rev-vdW-DF2 run on reaction Rh(cod)(Cp)* + O* → Rh(Cp)* + cyclo[CH(O)CH2CH2CHCHCH2CH2CH]* on Rh(211), cod: 1,5-cyclooctadiene (remark: this method puts whole depositions too far uphill; an adsorbate's ring lies on the surface, and has nearly left its metal) finished: reaction energy at infinite separation of the adsorbed species = -0.80 eV
HSE06 on r²SCAN geometries run on amorphous In-Zn oxide (In:Zn = 1:2), Zn atom (bonded to 4 O; 2.69 Å from the defect) at an O vacancy with two H 4.3 Å away (charge 0; as two H on metals; the missing O was bonded to 4 In; the metals nearest to the vacant site are In at 2.2 Å, In at 2.7 Å, In at 2.7 Å, In at 2.9 Å and Zn at 3.0 Å) (remark: such values missed their lab check; a learned potential made the glass; includes a lasting rearrangement of the glass) finished: ⁶⁷Zn quadrupolar coupling constant C_Q = -29.7 MHz
rev-vdW-DF2 run on (101)-oriented alpha-cristobalite SiO2 with 4.9 surface NH2 sites per nm², band of the N-H stretch of weakly hydrogen-bonded NH2 bonded to Hf and Si (the lower in wavenumber of 2 such; one mode per cell) at the reacting site after the step N-H* + Hf(NEtMe)4 → N-Hf(NEtMe)3* + HNEtMe, supercell cross-section 1.6 nm² (remark: not checked against measurements; one of several forms of this termination; the product may have lower forms) finished: integrated IR absorption intensity per cell, polarised along the surface normal = 0.9 km/mol
HSE06 on r²SCAN geometries run on In-Zn-O in the amorphous phase (In:Zn at. ratio 5:1), O atom (bonded to 3 In and 1 Zn; 3.06 Å from the defect) at interstitial H (charge -1; as H on metal; nearest metals In at 1.8 Å, In at 1.9 Å, In at 3.0 Å, In at 3.5 Å and Zn at 3.6 Å) (remark: such values missed their lab check; a learned potential made the glass; usually not the lowest form at this charge) finished: ¹⁷O quadrupolar coupling constant C_Q = 1.94 MHz
r²SCAN run on amorphous Ga-Zn oxide (Ga:Zn = 1:1), O atom (neighbours Ga at 1.90 Å (which has 4 O), Ga at 1.93 Å (3 O), Zn at 2.06 Å (4 O), Zn at 2.20 Å (4 O); 2.77 Å from the defect) at an O vacancy holding one H (charge +1; as H on metal; the missing O was bonded to 2 Ga and 1 Zn; nearest metals Ga at 1.8 Å, Ga at 2.7 Å, Zn at 3.0 Å, Zn at 3.5 Å and Ga at 3.6 Å) (remark: such values missed their lab check; a learned potential made the glass; the sign means little, as η is near 1) finished: ¹⁷O quadrupolar coupling constant C_Q = -1.76 MHz, quadrupole asymmetry parameter η = 0.83
LDA run on HfO2 in the polar orthorhombic Pca2_1 structure with S substituted on 6.25% of the anion sites, σ = 0, Hf32O60S4 simulation cell, monodomain, direction 1 = longest axis, direction 3 = +P defined from the fluorite structure (remark: not checked against measurements) finished: elastic constant C44 = 54 GPa, elastic constant C55 = 97 GPa, elastic constant C66 = 132 GPa
r²SCAN run on N_O + H near the interface of amorphous Al2O3 on amorphous InGa3Zn2O8, distance from interface 1 into the amorphous InGa3Zn2O8: 2.5 Å (remark: one site in one model; a metastable level in HSE06; the glass itself may hold the carrier; the passivant doesn't stay bonded at the defect; includes a wider rearrangement of the stack; an unsure charge correction; the same calculation in HSE06 missed its lab check) finished: thermodynamic transition level ε(+6/+5) relative to the valence band maximum of amorphous InGa3Zn2O8 = 1.02 eV, thermodynamic transition level ε(+5/+4) relative to the valence band maximum of amorphous InGa3Zn2O8 = 1.18 eV, thermodynamic transition level ε(+4/+3) relative to the valence band maximum of amorphous InGa3Zn2O8 = 1.62 eV, thermodynamic transition level ε(+3/+2) relative to the valence band maximum of amorphous InGa3Zn2O8 = 1.62 eV, thermodynamic transition level ε(+2/+1) relative to the valence band maximum of amorphous InGa3Zn2O8 = 1.40 eV
RPBE run on tetragonal Mo5Si3 in I4/mcm, W5Si3-type phase, stretched in the [001] direction under uniaxial stress conditions (remark: not checked against measurements; in r2SCAN an instability sets in before the peak) finished: engineering tensile strain at peak stress = 37.5 %
PBEsol at r²SCAN's lattice run on o-HfO2 in Pca21, O_{i}-Zr_{Hf} pair, charge 0, at a 3-fold site of O, C1 symmetry, local vibrational mode: the only one, mainly a stretch of O-O (remark: its lab check passed, but had no case like this) finished: harmonic wavenumber ν̃ = 921 cm⁻¹
r²SCAN run on amorphous InGaZnO4 of low density (5.53 g/cm³), O atom (bonded to 2 In and 1 Zn; 2.38 Å from the defect) at an O vacancy holding one H (charge -1; as H on metal; the missing O was bonded to 3 In and 1 Zn; nearest metals Zn at 2.1 Å, In at 2.3 Å, In at 2.5 Å, In at 2.5 Å and In at 2.8 Å) (remark: not checked against measurements; a learned potential made the glass; it may ionize in a larger cell; metals trap two of the electrons, and in HSE06 such forms are almost never as stable as charge +1; without the cell's charged background, about 0.2 eV higher per unit of positive charge; with the core hole its sign may differ) finished: ΔEB(O 1s, initial state) with respect to the pristine-film O average = -0.48 eV, initial-state O 1s core-level binding energy shift relative to the same atom in the defect-free structure = -0.27 eV
PBEsol ΔSCF on r²SCAN+rVV10 geometries run on bare (111)-oriented nickel surface, C atom (in C2H5Zn; bonded to 2 H, C and Zn) of the adsorbed product of the step ZnEt2 → ZnEt* + Et*, areal coverage of 1.20 per square nanometer (remark: not checked against measurements; the product may have lower forms) finished: core-level C 1s binding-energy shift (relative to C bonded to 2 H, C and Zn in gaseous ZnEt2, after adding the adsorbate-free surface's work function) = -1.08 eV
r²SCAN run on rock salt-type Al0.67Sc0.33N:Zn,Hf (8.33% Zn, 8.33% Hf, relative to all cations), fully relaxed Al24Sc16Hf4Zn4N48 supercell, one special quasi-random structure (remark: not checked against measurements) finished: lattice constant a = 4.292 Å